A surface Hf atom (bonded to 6 O, and to F of the adsorbate; 1.1 Å below the adsorbate-free surface's top heavy atom; Hf-O 1.92 to 2.62 Å, Hf-adsorbate F 2.31 Å) beside reacted hexafluorobutadiene (split into C4F4 (on Hf and O) and 2 × F (on Hf)) on clean (001)-oriented monoclinic HfO2 surface (θ = 0.95 nm⁻²) was studied in PBEsol ΔSCF on r2SCAN+rVV10 geometries (remark: its lab check passed, but had no case like this; the surface is metastable, as it has a lower form; other products may be lower; less sure for a transition metal in a compound), where its Hf 4f7/2 binding energy shift relative to the substrate peak equals 0.20 eV.